Simulation summary

r2SCAN meta-GGA predicts that PtVS2 (platinum vanadium sulfide) (P63/mmc, No. 194) has a S quadrupolar coupling magnitude of 6.00 MHz and a highest pure quadrupole resonance frequency of sulfur of 3.00 MHz.

r2SCAN meta-GGA predicts that Au2CuIn intermetallic (I-4m2, No. 119) has an In quadrupolar coupling magnitude of 19.2 MHz and a highest pure quadrupole resonance frequency of indium of 3.19 MHz.

r2SCAN meta-GGA gives Be4B6O12S (I-43m, No. 217) a B quadrupolar coupling magnitude of 0.022 MHz, a highest pure quadrupole resonance frequency of boron of 0.011 MHz, an EFG V_zz (O) of -10.5 ×10²¹ V/m², an electric field gradient asymmetry η at the oxygen nucleus of 0.53, an O quadrupolar coupling magnitude of 6.49 MHz and a highest pure quadrupole resonance frequency of oxygen of 1.86 MHz.

r2SCAN meta-GGA gives AgTlSO4 (P63, No. 173) a S quadrupolar coupling magnitude of 0.915 MHz and a highest pure quadrupole resonance frequency of sulfur of 0.458 MHz.

r2SCAN+U gives Sr6Mn2RuO12 (strontium manganese ruthenium oxide) (C2/m, No. 12) a Ru quadrupolar coupling magnitude of 5.16 MHz and a highest pure quadrupole resonance frequency of ruthenium of 1.37 MHz.

r2SCAN meta-GGA gives Sc3RhPdGa3Ge (P-6) a Ga quadrupolar coupling magnitude of 28.0 MHz, a highest pure quadrupole resonance frequency of gallium of 14.0 MHz, an EFG V_zz (Ge) of -9.22 ×10²¹ V/m², an electric field gradient asymmetry η at the germanium nucleus of 0.00, a Ge quadrupolar coupling magnitude of 43.7 MHz and a highest pure quadrupole resonance frequency of germanium of 7.28 MHz.

r2SCAN meta-GGA predicts that AlTi3N2 (aluminum titanium nitride) (P63/mmc, No. 194) has a N quadrupolar coupling magnitude of 0.087 MHz and a highest pure quadrupole resonance frequency of nitrogen of 0.065 MHz.

r2SCAN meta-GGA gives ScPdPt (Cmcm) a Pd quadrupolar coupling magnitude of 113 MHz and a highest pure quadrupole resonance frequency of palladium of 32.3 MHz.

r2SCAN meta-GGA predicts that CaNi2CuGa4 intermetallic (R-3m, No. 166) has a Ni quadrupolar coupling magnitude of 3.48 MHz, a highest pure quadrupole resonance frequency of nickel of 1.74 MHz, an EFG V_zz (Cu) of -0.90 ×10²¹ V/m², an electric field gradient asymmetry η at the copper nucleus of 0.00, a Cu quadrupolar coupling magnitude of 4.80 MHz and a highest pure quadrupole resonance frequency of copper of 2.40 MHz.

r2SCAN meta-GGA predicts that ZrHg3S2F6 (P-3m1, No. 164) has a S quadrupolar coupling magnitude of 9.52 MHz, a highest pure quadrupole resonance frequency of sulfur of 4.76 MHz, an EFG V_zz (F) of 2.94 ×10²¹ V/m² and an electric field gradient asymmetry η at the fluorine nucleus of 0.80.

r2SCAN+rVV10 predicts that MgZnInBr5 (magnesium zinc indium bromide) (C2/c, No. 15) has a Zn quadrupolar coupling magnitude of 3.78 MHz, a highest pure quadrupole resonance frequency of zinc of 1.13 MHz, an EFG V_zz (In) of 5.20 ×10²¹ V/m², an electric field gradient asymmetry η at the indium nucleus of 0.01, an In quadrupolar coupling magnitude of 97.0 MHz and a highest pure quadrupole resonance frequency of indium of 16.2 MHz.

r2SCAN meta-GGA gives MgHfTa (Cmme) a Hf quadrupolar coupling magnitude of 1063 MHz, a highest pure quadrupole resonance frequency of hafnium of 223 MHz, an EFG V_zz (Ta) of -12.6 ×10²¹ V/m², an electric field gradient asymmetry η at the tantalum nucleus of 0.73, a Ta quadrupolar coupling magnitude of 970 MHz and a highest pure quadrupole resonance frequency of tantalum of 196 MHz.

r2SCAN meta-GGA predicts that BaAu5In2 intermetallic (Immm, No. 71) has an In quadrupolar coupling magnitude of 233 MHz and a highest pure quadrupole resonance frequency of indium of 36.4 MHz.

r2SCAN meta-GGA gives Ba2ZnN2 (barium zinc nitride) (I4/mmm, No. 139) a Zn quadrupolar coupling magnitude of 60.5 MHz, a highest pure quadrupole resonance frequency of zinc of 18.2 MHz, an EFG V_zz (N) of 2.34 ×10²¹ V/m², an electric field gradient asymmetry η at the nitrogen nucleus of 0.00, a N quadrupolar coupling magnitude of 1.16 MHz and a highest pure quadrupole resonance frequency of nitrogen of 0.867 MHz.

r2SCAN meta-GGA gives BaCo2Ga3Al6 intermetallic (P6/mmm, No. 191) a Co quadrupolar coupling magnitude of 27.1 MHz, a highest pure quadrupole resonance frequency of cobalt of 5.81 MHz, an EFG V_zz (Ga) of -16.4 ×10²¹ V/m², an electric field gradient asymmetry η at the gallium nucleus of 0.37, a Ga quadrupolar coupling magnitude of 67.9 MHz and a highest pure quadrupole resonance frequency of gallium of 34.7 MHz.

r2SCAN+rVV10 predicts that CsICl4 (C2/c, No. 15) has an I quadrupolar coupling magnitude of 2912 MHz and a highest pure quadrupole resonance frequency of iodine of 874 MHz.

r2SCAN meta-GGA gives Sc5Mg2Cu2In intermetallic (P4/mbm, No. 127) a Cu quadrupolar coupling magnitude of 11.4 MHz, a highest pure quadrupole resonance frequency of copper of 6.51 MHz, an EFG V_zz (In) of 8.31 ×10²¹ V/m², an electric field gradient asymmetry η at the indium nucleus of 0.00, an In quadrupolar coupling magnitude of 155 MHz and a highest pure quadrupole resonance frequency of indium of 25.9 MHz.

r2SCAN meta-GGA predicts that CuScSnS3 (copper scandium tin sulfide) (Cmcm, No. 63) has a Sc quadrupolar coupling magnitude of 4.86 MHz, a highest pure quadrupole resonance frequency of scandium of 1.04 MHz, an EFG V_zz (Sn) of 4.08 ×10²¹ V/m² and an electric field gradient asymmetry η at the tin nucleus of 0.84.

r2SCAN meta-GGA predicts that CaCo4B4 (P42/n) has a Co quadrupolar coupling magnitude of 17.4 MHz, a highest pure quadrupole resonance frequency of cobalt of 3.59 MHz, an EFG V_zz (B) of 1.33 ×10²¹ V/m², an electric field gradient asymmetry η at the boron nucleus of 0.49, a B quadrupolar coupling magnitude of 1.30 MHz and a highest pure quadrupole resonance frequency of boron of 0.677 MHz.

r2SCAN meta-GGA gives BaPd2GaSb (barium palladium gallium antimonide) (P4/nmm, No. 129) a Ga quadrupolar coupling magnitude of 31.2 MHz, a highest pure quadrupole resonance frequency of gallium of 15.6 MHz, an EFG V_zz (Sb) of 9.42 ×10²¹ V/m², an electric field gradient asymmetry η at the antimony nucleus of 0.00, a Sb quadrupolar coupling magnitude of 124 MHz and a highest pure quadrupole resonance frequency of antimony of 37.1 MHz.

r2SCAN meta-GGA gives Ti6GaSb (titanium gallium antimonide) (Pm-3, No. 200) a Ga quadrupolar coupling magnitude of 0.862 MHz, a highest pure quadrupole resonance frequency of gallium of 0.432 MHz, an EFG V_zz (Sb) of -0.32 ×10²¹ V/m², an electric field gradient asymmetry η at the antimony nucleus of 0.03, a Sb quadrupolar coupling magnitude of 4.15 MHz and a highest pure quadrupole resonance frequency of antimony of 1.24 MHz.

r2SCAN meta-GGA gives HgCu2GeSeS3 (Cm, No. 8) a Ge quadrupolar coupling magnitude of 4.87 MHz, a highest pure quadrupole resonance frequency of germanium of 0.809 MHz, an EFG V_zz (Se) of 25.9 ×10²¹ V/m² and an electric field gradient asymmetry η at the selenium nucleus of 0.71.

r2SCAN+rVV10 predicts that CaLaY2Bi4 intermetallic (P2/m, No. 10) has a La quadrupolar coupling magnitude of 2.50 MHz and a highest pure quadrupole resonance frequency of lanthanum of 0.536 MHz.

r2SCAN+rVV10 predicts that NaBr2Cl6 (C2/c, No. 15) has a Br quadrupolar coupling magnitude of 826 MHz and a highest pure quadrupole resonance frequency of bromine of 422 MHz.

r2SCAN meta-GGA gives Hf2TiInB (hafnium titanium indium boride) (P4/mmm, No. 123) a Ti quadrupolar coupling magnitude of 75.9 MHz, a highest pure quadrupole resonance frequency of titanium of 16.3 MHz, an EFG V_zz (In) of -2.53 ×10²¹ V/m², an electric field gradient asymmetry η at the indium nucleus of 0.00, an In quadrupolar coupling magnitude of 47.2 MHz and a highest pure quadrupole resonance frequency of indium of 7.87 MHz.

r2SCAN meta-GGA gives Sc2PdGa (P4/mmm) a Pd quadrupolar coupling magnitude of 41.4 MHz, a highest pure quadrupole resonance frequency of palladium of 12.4 MHz, an EFG V_zz (Ga) of 0.56 ×10²¹ V/m², an electric field gradient asymmetry η at the gallium nucleus of 0.00, a Ga quadrupolar coupling magnitude of 2.33 MHz and a highest pure quadrupole resonance frequency of gallium of 1.16 MHz.

r2SCAN+rVV10 gives C24H28LiN8S4Sm (I-4, No. 82) a S quadrupolar coupling magnitude of 31.8 MHz and a highest pure quadrupole resonance frequency of sulfur of 16.4 MHz.

r2SCAN meta-GGA gives NiPd2Zn4 intermetallic (I4/mmm, No. 139) a Pd quadrupolar coupling magnitude of 28.2 MHz, a highest pure quadrupole resonance frequency of palladium of 8.47 MHz, an EFG V_zz (Zn) of 5.60 ×10²¹ V/m², an electric field gradient asymmetry η at the zinc nucleus of 0.31, a Zn quadrupolar coupling magnitude of 16.5 MHz and a highest pure quadrupole resonance frequency of zinc of 4.87 MHz.

r2SCAN meta-GGA gives CaV2Ir2 intermetallic (I4/mmm, No. 139) a V quadrupolar coupling magnitude of 3.67 MHz and a highest pure quadrupole resonance frequency of vanadium of 0.786 MHz.

r2SCAN meta-GGA predicts that Ba2SrIn2 intermetallic (P-3m1, No. 164) has a Sr quadrupolar coupling magnitude of 46.2 MHz, a highest pure quadrupole resonance frequency of strontium of 7.70 MHz and an electric field gradient asymmetry η at the indium nucleus of 0.00.

r2SCAN meta-GGA gives LaRh2Bi (Pnma) a Bi quadrupolar coupling magnitude of 228 MHz and a highest pure quadrupole resonance frequency of bismuth of 37.6 MHz.

r2SCAN meta-GGA predicts that CaHfCu4Al2 (P-6m2) has a Hf quadrupolar coupling magnitude of 1018 MHz, a highest pure quadrupole resonance frequency of hafnium of 218 MHz, an EFG V_zz (Al) of 3.86 ×10²¹ V/m², an electric field gradient asymmetry η at the aluminum nucleus of 0.00, an Al quadrupolar coupling magnitude of 13.7 MHz and a highest pure quadrupole resonance frequency of aluminum of 4.10 MHz.